Sb2Po2Te (space group P-3m1, No. 164) by r²SCAN+rVV10 => formation energy -0.08 eV per atom
CoBeAl (space group P4/nmm) by r2SCAN meta-GGA => formation energy -0.24 eV per atom
Cs2KHgH4F (space group I4/mcm) by r2SCAN meta-GGA => formation energy -0.76 eV per atom
Al(N3)Cl2 (space group P-1, No. 2) by r²SCAN+rVV10 => formation energy -0.74 eV per atom